Calculated properties

1. Al2CuAgTe4 [#121]: DFT (PBEsol) (remark: doubtful) static relative permittivity 11.7
2. BiCd$_2$ScO$_6$ [R3, No. 146], at the lattice parameters of ScZn$_2$BiO$_6$: DFT (PBEsol) static relative permittivity 16.1